Calculated properties

According to DFT (r2SCAN), V6NiBe (Pm-3) (remark: the magnetic order is undecided) has a net magnetization of 0.2 μB per atom.